Simulation summary

PBE0-D3(BJ)//ωB97X-D3(BJ) predicts that the gas-phase dissociative ionization e⁻ + GaMe2(dmae) → GaMe2⁺ + dmae + 2 e⁻ (dmae: 2-dimethylaminoethoxo) (remark: not checked against measurements) has a thermochemical onset at 0 K of 10.35 eV. B2GP-PLYP-D3(BJ)//ωB97X-D3(BJ) predicts that the gas-phase ion-pair formation e⁻ + InMe(NiPr2) → In(NiPr2)⁺ + CH3⁻ + e⁻ (remark: not checked against measurements) has a thermochemical onset at 0 K of 7.31 eV. r2SCAN-D4//ωB97X-D3(BJ) predicts that F⁻ formation from gaseous MoSF2 by electron-induced ion-pair dissociation, leaving MoSF⁺ (remark: not checked against measurements) has a thermochemical onset at 0 K of 10.58 eV. ωB97M-V//ωB97X-D3(BJ) predicts that the gas-phase dissociative electron attachment e⁻ + Mo(NCMe)2 → Mo(NCMe)⁻ + MeCN (NCMe: acetonitrile) (remark: not checked against measurements; a ground state's spin is unsure) has a thermochemical onset at 0 K of -0.15 eV. B2GP-PLYP-D3(BJ)//ωB97X-D3(BJ) gives the gas-phase ion-pair formation e⁻ + NbFCl4 → NbFCl3⁺ + Cl⁻ + e⁻ (remark: not checked against measurements) a thermochemical onset at 0 K of 7.42 eV. B2GP-PLYP-D3(BJ)//ωB97X-D3(BJ) predicts that the gas-phase ion-pair formation e⁻ + TaCl4(acac) → TaCl4⁺ + acac⁻ + e⁻ (acac: acetylacetonato) (remark: not checked against measurements) has a thermochemical onset at 0 K of 8.85 eV. r2SCAN-D4//ωB97X-D3(BJ) predicts that the ionizing collision of an electron with a free AsH2(SiH3) molecule producing AsH(SiH3) + H⁺ + 2e (remark: not checked against measurements) has a thermochemical onset at 0 K of 16.64 eV. CCSD(T)//ωB97X-D3(BJ) gives Br⁻ formation from gaseous CHFBr2 by electron-induced ion-pair dissociation, leaving CHFBr⁺ (remark: not checked against measurements) a thermochemical onset at 0 K of 7.78 eV.